DFT results

Sn2AuCuCa in P2/c was studied in r2SCAN meta-GGA, where its volume equals 22.8 Å³/atom.

Within PET-OMat-S (machine-learned potential), TiTe2 in P63/mmc (remark: doubtful: it includes the strain energy of another functional's geometry) is found to have an energy relative to the octahedral (1T) structure of 112.4 meV/atom.

Within DFT (PBEsol), ZnLa2Sb4 in P-4m2 is found to have a formation energy of -0.82 eV/atom.

Within r2SCAN meta-GGA, LaKF4 in P4/mmm is found to have a formation energy of -4.04 eV/atom.

Mo7W5 in P2/m (-1% equibiaxial strain in (001)) was studied in DFT (PBEsol) (remark: doubtful), where its refractive index at 589 nm equals 3.969.

Sc2LuLa3O9 in P3m1 ((0001) biaxial strain, ε_∥ = -3%, ε_⊥ = 0) was studied in SCAN, where its calculated band gap equals 3.28 eV.

ZnAg2Pt6 in Fmmm ((001) biaxial strain, ε_∥ = +3.6%, ε_⊥ = 0) was studied in r2SCAN+SOC, where its density of states within about 0.2 eV of the Fermi level equals 0.873 states/eV per atom.

Ni2Mo2Si3Ge in P4mm was studied in PET-OMat-S (machine-learned potential) (remark: without LO-TO splitting), where its highest zone-center phonon frequency equals 315 cm-1.

Within HSE06 hybrid DFT, CdNa4As2 in R-3m (+1.2% equibiaxial strain in (0001)) is found to have a calculated band gap of 1.02 eV.

AlInNa2Te4 in I-4 was studied in WC, where its mean electron effective mass equals 0.21 m_e.

Within SG4, WNb4Se10 in R3m is found to have a calculated band gap of 0.00 eV.

Within DFT-LDA, Ni2PdRhSi2 in P4mm (cell parameters taken from RhPdNi2Ge2) is found to have a density of states within about 0.2 eV of the Fermi level of 0.364 states/eV per atom.

Within r2SCAN meta-GGA, Sn4Ge5Si5 in R3m (-1% equibiaxial strain in (0001)) is found to have a strain normal to the (0001) plane of 0.413 %.

Within HSE06 hybrid DFT, Bi2HgO4 in C2/m is found to have a mean distance from the Hg site to its 6 nearest neighbours of 2.831 Å.

Within DFT (PBEsol), Ti2Sr2O5 in Pmmm (cell parameters taken from Ba2Ti2O5) (remark: doubtful) is found to have a net magnetic moment of 0.05 μB/atom.

Within MACE-MPA-0 (machine-learned potential), Sn5MgS6 in C2/m (remark: without LO-TO splitting) is found to have a highest zone-center phonon frequency of 248 cm-1.